Formula  System  Functional  Remark  Result
bare (0001)-oriented cobalt surface  ordered monolayer of the sulfonic acid C4H10O3S (R-SO3H → RSO3* + ½ H2, R = butyl), 4.76 molecules per nm², 1 per cell  BEEF-vdW on rev-vdW-DF2 geometries  not checked against measurements  reaction energy per molecule relative to the uncoated surface and gas-phase molecules (negative = favorable) -1.11 eV; work function of the unfunctionalized surface 5.14 eV
bare W(110)  ordered monolayer of the carboxylic acid C19H38O2 (R-COOH → RCOO* + ½ H2, R = octadecyl), 3.54 molecules per nm², 1 per cell  rev-vdW-DF2  not checked against measurements; a carboxylate has bent over, and binds through its carbon too  reaction energy per molecule relative to the uncoated surface and gas-phase molecules (negative = favorable) -3.80 eV; grafting energy per unit area from the vapour onto the ungrafted surface (negative = favourable) -13.5 eV/nm²
pristine (-111) facet of monoclinic-phase HfO<sub>2</sub>  ordered monolayer of the alcohol C18H38O (R-OH → RO* + H*, R = octadecyl, H* on a surface anion), 4.58 molecules per nm², 2 per cell  BEEF-vdW on rev-vdW-DF2 geometries  not checked against measurements; protons moved, so the layer isn't quite the equation's product  reaction energy per molecule relative to the uncoated surface and gas-phase molecules (negative = favorable) -1.83 eV
bare (100)-oriented copper surface  ordered monolayer of the phosphonic acid C10H6F17O3P (R-PO(OH)2 → RPO3* + H2, R = 1H,1H,2H,2H-perfluorodecyl), 3.16 molecules per nm², 1 per cell  r2SCAN+rVV10 on rev-vdW-DF2 geometries  not checked against measurements  reaction energy per molecule relative to the uncoated surface and gas-phase molecules (negative = favorable) -2.51 eV; work function of the unfunctionalized surface 4.66 eV
bare (111)-oriented silver surface  ordered monolayer of the phosphonic acid C12H27O3P (R-PO(OH)2 → RPO3H* + ½ H2, R = dodecyl), 3.47 molecules per nm², 1 per cell  rev-vdW-DF2  not checked against measurements  reaction energy per molecule relative to the uncoated surface and gas-phase molecules (negative = favorable) -1.99 eV; grafting energy per unit area from the vapour onto the ungrafted surface (negative = favourable) -6.9 eV/nm²; work function of the unfunctionalized surface 4.81 eV
(0001) plane of low quartz (α-SiO<sub>2</sub>) with a silanol number of 9.7 OH/nm² (all geminal)  ordered monolayer of the aminosilane C16H21NSi (O-H* + R-SiMe2(NMe2) → O-SiMe2R* + HNMe2, R = biphenyl-4-yl), 2.44 molecules per nm², 2 per cell  r2SCAN+rVV10 on rev-vdW-DF2 geometries  not checked against measurements; includes a rearrangement of the surface  reaction energy per molecule relative to the uncoated surface and gas-phase molecules (negative = favorable) -1.07 eV
clean TiO<sub>2</sub> anatase (101)  ordered monolayer of the phosphonic acid C11H25O3P (R-PO(OH)2 → RPO3H* + H*, R = undecyl, H* on a surface anion), 5.17 molecules per nm², 2 per cell  optB88-vdW on rev-vdW-DF2 geometries  not checked against measurements; protons moved, so the layer isn't quite the equation's product  reaction energy per molecule relative to the uncoated surface and gas-phase molecules (negative = favorable) -3.26 eV
bare (110)-oriented molybdenum surface  ordered monolayer of the amine C8H19N (R-NH2 → RNH2*, R = octyl), 4.77 molecules per nm², 1 per cell  r2SCAN+rVV10 on rev-vdW-DF2 geometries  not checked against measurements  reaction energy per molecule relative to the uncoated surface and gas-phase molecules (negative = favorable) -1.66 eV; work function of the unfunctionalized surface 4.76 eV
clean α-Al<sub>2</sub>O<sub>3</sub>(0001) surface  ordered monolayer of the alcohol C12H26O (R-OH → RO* + H*, R = dodecyl, H* on a surface anion), 3.41 molecules per nm², 2 per cell  rev-vdW-DF2  not checked against measurements  reaction energy per molecule relative to the uncoated surface and gas-phase molecules (negative = favorable) -2.60 eV; grafting energy per unit area from the vapour onto the ungrafted surface (negative = favourable) -8.9 eV/nm²
pristine (001) facet of monoclinic-phase WO<sub>3</sub>  ordered monolayer of the phosphonic acid C10H6F17O3P (R-PO(OH)2 → RPO3H* + H*, R = 1H,1H,2H,2H-perfluorodecyl, H* on a surface anion), 1.84 molecules per nm², 1 per cell  optB88-vdW on rev-vdW-DF2 geometries  not checked against measurements; protons moved, so the layer isn't quite the equation's product  reaction energy per molecule relative to the uncoated surface and gas-phase molecules (negative = favorable) -3.26 eV
bare Cu<sub>2</sub>O(111) surface  ordered monolayer of the carboxylic acid C11H5F17O2 (R-COOH → RCOO* + H*, R = 1H,1H,2H,2H-perfluorodecyl, H* on a surface anion), 1.61 molecules per nm², 1 per cell  BEEF-vdW on rev-vdW-DF2 geometries  not checked against measurements; a non-stoichiometric surface may be more stable; protons moved, so the layer isn't quite the equation's product; includes a rearrangement of the surface; the reference surface relaxed to a lower form  reaction energy per molecule relative to the uncoated surface and gas-phase molecules (negative = favorable) -1.96 eV
bare (0001)-oriented ruthenium surface  ordered monolayer of the thiol C8H18S (R-SH → RS* + ½ H2, R = octyl), 4.54 molecules per nm², 2 per cell  r2SCAN+rVV10 on rev-vdW-DF2 geometries  not checked against measurements  reaction energy per molecule relative to the uncoated surface and gas-phase molecules (negative = favorable) -2.90 eV; work function of the unfunctionalized surface 5.16 eV
bare wurtzite ZnO(10-10)  ordered monolayer of the phosphonic acid C18H39O3P (R-PO(OH)2 → RPO3H* + H*, R = octadecyl, H* on a surface anion), 2.39 molecules per nm², 2 per cell  r2SCAN+rVV10 on rev-vdW-DF2 geometries  not checked against measurements; protons moved, so the layer isn't quite the equation's product  reaction energy per molecule relative to the uncoated surface and gas-phase molecules (negative = favorable) -4.83 eV